Computed values

AcOH (R-3m, no. 166), neutral Vac_Ac, 24-atom supercell, referenced to the pure elements by DFT (PBEsol) => formation energy 11.42 eV
Zn2Ni3La (P6/mmm, no. 191), neutral Zn_La, 36-atom supercell, referenced to the pure elements by PET-OMat-S (machine-learned potential) => formation energy 0.84 eV
PdPt6CaSr2B2 (P-1, no. 2), neutral Vac_Pt, 36-atom supercell, referenced to the pure elements by DFT (r2SCAN) => formation energy 2.35 eV
WVTi3C5 (R3m, no. 160), neutral Va_Ti (site 3 of 3), 40-atom supercell, referenced to the pure elements by hybrid DFT (HSE06) (remark: doubtful: it includes the strain energy of another functional's geometry) => formation energy 8.12 eV
ordered InAs0.25Sb0.75 (Pm, no. 6), neutral Sb_i, 32-atom supercell, referenced to the pure elements by DFT (PBEsol) => formation energy 1.81 eV
CoP2O7 (C2), neutral Co-on-P antisite, 30-atom cell, from the pure elements by DFT (r2SCAN) (remark: doubtful) => formation energy 6.38 eV
PrBa2SbO6 (R-3, no. 148), neutral Vac_Pr, 40-atom supercell, referenced to the pure elements by DFT (r2SCAN) => formation energy 8.35 eV
Co3Rh3WTi (P-4m2, no. 115), neutral W_Rh (next to 4 Co, 4 Rh and 4 Ti), 32-atom supercell, referenced to the pure elements by DFT (PBEsol) => formation energy 1.63 eV
Al4Ti2Y (I4/mmm, no. 139), neutral N_i, 28-atom supercell, referenced to the pure elements by PET-OMAD-S (machine-learned potential) => formation energy -1.71 eV
AlGa7N5As3 (Cm, no. 8), neutral Vac_As (site 3 of 3), 32-atom supercell, referenced to the pure elements by DFT (PBEsol) (remark: doubtful: it relaxed to a cell whose proportions differ from the given one's by over 8%) => formation energy -0.78 eV
LaRuIrP2 (P4/nmm), neutral Ru vacancy, 30-atom cell, from the pure elements by DFT (r2SCAN) => formation energy 1.82 eV
Co5Ru3 (Cmm2, no. 35), neutral Vac_Co (next to 8 Co and 4 Ru), Ru-rich case, periodic cell with 32 atoms by r²SCAN+rVV10 (remark: doubtful: it includes the strain energy of another functional's geometry) => formation energy 2.28 eV
ordered Ga0.25Al0.75As0.75Sb0.25 (Pmm2, no. 25), neutral F_i, 32-atom supercell, referenced to the pure elements by DFT (LDA) (remark: doubtful: it includes the strain energy of another functional's geometry) => formation energy -3.40 eV
Nb4Ta2C3 (Cm, no. 8), neutral Vac_Ta (site 2 of 2), 27-atom supercell, referenced to the pure elements by PET-OMat-S (machine-learned potential) => formation energy 4.32 eV
GaLa3O (P4/mmm, no. 123), neutral H_i, 25-atom supercell, referenced to the pure elements by DFT (LDA) (remark: doubtful: it includes the strain energy of another functional's geometry) => formation energy -0.75 eV
Ga2Al3As3Sb2 (Imm2), neutral Al vacancy (next to 4 Sb), 30-atom cell, from the pure elements by PET-OMat-S (machine-learned potential) => formation energy 1.94 eV
Al3Co (Cmcm, no. 63), neutral Al_Co, Al-rich case, periodic cell with 24 atoms by vdW-DF-cx (remark: doubtful: it includes the strain energy of another functional's geometry) => formation energy 0.96 eV
Pt4AuCu (P4/mmm), neutral Au-on-Pt antisite (next to 4 Cu and 8 Pt), 24-atom cell, from the pure elements by DFT (PBEsol) => formation energy 0.14 eV
ordered Sn0.6Ge0.4Se2 (P-1, no. 2), neutral Sn_i, 30-atom supercell, referenced to the pure elements by optB88-vdW (remark: doubtful: it includes the strain energy of another functional's geometry) => formation energy -0.02 eV
ordered Cd0.25Zn0.75S0.75Se0.25 (Amm2, no. 38), neutral Vac_S (next to 1 Cd and 3 Zn), 32-atom supercell, referenced to the pure elements by r²SCAN+D3(BJ) => formation energy 3.13 eV
LuYLa4O9 (Cm, no. 8), neutral O_i, 30-atom supercell, referenced to the pure elements by SevenNet-l3i5 (machine-learned potential) => formation energy 0.54 eV
Zr4InC2S (P-6m2), neutral S vacancy, 32-atom cell, from the pure elements by SevenNet-l3i5 (machine-learned potential) => formation energy 3.49 eV
ordered Ga0.25Al0.75P0.5As0.5 (Cmm2, no. 35), neutral P_As, 32-atom supercell, referenced to the pure elements by DFT (PBEsol) => formation energy -0.27 eV
VTi6Sb2 (P-62m, no. 189), neutral Va_Sb, 27-atom supercell, referenced to the pure elements by SevenNet-0 (machine-learned potential) => formation energy 3.05 eV
MnMg2BaSe4 (P21/m, no. 11), neutral Vac_Mn, 32-atom supercell, referenced to the pure elements by hybrid DFT (HSE06) (remark: doubtful: it includes the strain energy of another functional's geometry) => formation energy 3.41 eV
PtCu2Al (C2/m), neutral Cu-on-Al antisite, 36-atom cell, from the pure elements by DFT (PBEsol) => formation energy 1.03 eV
Ba2LaZrO6 (C2/m), neutral Ba vacancy, 30-atom cell, from the pure elements by WC (remark: doubtful: it includes the strain energy of another functional's geometry) => formation energy 7.37 eV
Sn2Al3ZnCa3 (P31m, no. 157), neutral Zn_i, 27-atom supercell, referenced to the pure elements by DFT (PBEsol) (remark: doubtful) => formation energy 1.36 eV
ordered W0.125Mo0.875 (P4/mmm, no. 123), neutral Vac_Mo (site 1 of 4), W-rich case, periodic cell with 32 atoms by hybrid DFT (HSE06) (remark: doubtful: it includes the strain energy of another functional's geometry) => formation energy 3.77 eV
CuPd5Se8 (I-4m2, no. 119), neutral Vac_Pd (4-fold site), 28-atom supercell, referenced to the pure elements by r²SCAN+SOC (remark: doubtful: it includes the strain energy of another functional's geometry) => formation energy 0.59 eV
Mg2Au (Pnma), neutral Mg vacancy (site 1 of 2), 24-atom cell, Mg-rich by hybrid DFT (HSE06) (remark: doubtful: it includes the strain energy of another functional's geometry) => formation energy 1.15 eV
Y3O (P6322), neutral O interstitial, 24-atom cell, Y-rich by DFT (LDA) (remark: doubtful: it includes the strain energy of another functional's geometry) => formation energy -0.13 eV